Calculated properties

At the PET-OMAD-S (machine-learned potential) level, TaAg [P4/nmm] shows a wavenumber of the lowest-lying optical phonon at the Brillouin zone centre (negative if imaginary) of 116.3 cm⁻¹.
At the PET-OMAD-S (machine-learned potential) level, HfZr2C2N [P3m1] shows a mean atomic volume of 12.3 A^3/atom.
According to MACE-MPA-0 (machine-learned potential), MoNb2CN2 [P-6m2] has a wavenumber of the lowest-lying optical phonon at the Brillouin zone centre (negative if imaginary) of 104.7 cm⁻¹.
At the SevenNet-l3i5 (machine-learned potential) level, cubic niobium nitride (remark: without LO-TO splitting) shows a highest phonon wavenumber at q = 0 (without LO–TO splitting) of 372 cm⁻¹.